{"formula": "SrPbZrSnO₆", "sg": "I4̄", "xc": "vdW-DF-C09", "electron effective mass [electron masses]": 0.42}
{"formula": "Zn₂SSe", "sg": "R3m", "case": "at 3 GPa", "xc": "MACE-MPA-0+D3(BJ) (machine-learned potential)", "volume [Å³ per atom]": 20.3}
{"formula": "GeSn5N8", "sg": "Pm", "case": "+1.5% shear strain between [001] and [010]", "xc": "HSE06@PBE", "remark": "doubtful: the cell may not be fully relaxed", "computed band gap [eV]": 1.21}
{"formula": "Ca₂FeSbO₆", "sg": "P2₁/m", "case": "+4.5% biaxial strain in the (100) plane", "xc": "DFT-PBE", "remark": "not the ground state", "lattice constant a [Å]": 5.308, "lattice constant b [Å]": 8.118, "lattice constant c [Å]": 5.922, "density [g/cm³]": 4.604, "mean distance to the nearest neighbour [Å]": 2.104, "shortest distance from Sb to its first shell of neighbours [Å]": 1.996}